F4MnSn in No. 36
functional: r2SCAN+U
shear modulus: 18 GPa
Young's modulus: 45 GPa

PtSb2Zr6(10-10) surface in No. 189
functional: r2SCAN meta-GGA
work function: 3.94 eV

AuInTe2 in I-42d
functional: r2SCAN+rVV10
density: 7.18 g/cm³
energy above competing phases: 41 meV/atom
cohesive energy: 3.11 eV/atom
states at Fermi level: 0.00 per eV per atom

MgPt2Si2 in No. 11
functional: r2SCAN meta-GGA
bulk modulus: 104 GPa

N7ScSi4Sr in No. 186
functional: diffusion Monte Carlo on cohesion (with LDA's fixed nodes, against r2SCAN)
correction by diffusion Monte Carlo to the cohesive energy: 0.02 eV per atom

Cu8Ag in I4/mmm
functional: r2SCAN meta-GGA
volume: 12.1 Å³/atom

CuScSe2 in No. 122
functional: r2SCAN+rVV10
density: 4.63 g/cm³
energy above competing phases: 179 meV/atom
cohesive energy: 4.54 eV/atom
experimental value: CuScSe2 (trigonal, P-3): density 5.39 g/cm³ (X-ray)

Co2MnGe in Fm-3m
functional: r2SCAN meta-GGA
volume: 11.5 Å³/atom

K2Mg3S4 in No. 13
functional: diffusion Monte Carlo on cohesion (with LDA's fixed nodes, against r2SCAN+rVV10)
correction by diffusion Monte Carlo to the cohesive energy: -0.15 eV per atom

barium sulphate in No. 141
functional: r2SCAN meta-GGA
net moment: 0.00 μB/atom

trigonal lithium potassium sulphate
functional: HSE06 hybrid DFT
calculated least direct gap: 7.35 eV

Sr2RuNbO6 in I4/m
functional: r2SCAN meta-GGA
net moment: 0.10 μB/atom

corundum-type indium sesquioxide in No. 167
functional: the RPA on formation and cohesion (on r2SCAN's orbitals)
cohesive energy by the RPA: 4.31 eV per atom
experimental value: In2O3 (cubic, Ia-3): cohesive energy 4.4626 eV per atom (0 K)

SiSe in Cmc21
functional: r2SCAN meta-GGA
electronic permittivity by r2SCAN: 7.65

Cl8Li5Sc in No. 65
functional: the RPA on the volume (on r2SCAN's orbitals)
volume by the RPA: 19.13 Å³ per atom

P2S6Sr2 in No. 14
functional: derived from DFT (r2SCAN)
band gap of the r2SCAN run from which G0W0 starts: 3.59 eV